Simulation summary

* Ti2Ni4Cu3 (space group P-3m1): r2SCAN Ti-3d N(E_F) per eV per Ti atom 0.72, Ni-3d N(E_F) per eV per Ni atom 0.36, Cu-3d N(E_F) per eV per Cu atom 0.086
* V4Mn3Ga (space group Pmmm): r2SCAN B_0 97 GPa